DFT results

r2SCAN+rVV10 gives a neutral N atom on P's site in pristine mixed-dimer-terminated InP(001)-2×4 (2.77 nm² surface cell) (remark: includes a rearrangement of the surface) a Bader charge of the N atom (in the top atomic layer) of -1.42 e.
DFT-r2SCAN gives a N interstitial in cubic Y₂O₃ in Ia-3 (remark: this charge state isn't settled) a Bader charge on N for defect charge state q = +1 of -0.26 e.
r2SCAN+rVV10 gives a N interstitial in AlSb a Bader charge on N for defect charge state q = +1 of -2.08 e, a Bader charge on N for defect charge state q = 0 of -2.09 e, a Bader charge on N for defect charge state q = -1 of -2.07 e and a Bader charge on N for defect charge state q = -3 of -2.50 e.
r2SCAN+rVV10 gives substitutional N on the Sb site in GaSb a Bader charge on N for defect charge state q = -1 of -1.45 e and a Bader charge on N for defect charge state q = -2 of -1.47 e.
DFT-PBEsol predicts that N_i in an m-HfO₂(001) stack with Ti₃AlC(001) electrodes on both sides (defect density = 7.5×10¹³ cm⁻², located in the electrode's outer plane at interface 1) (remark: one site in one model) has a QTAIM atomic charge of N of -2.11 e.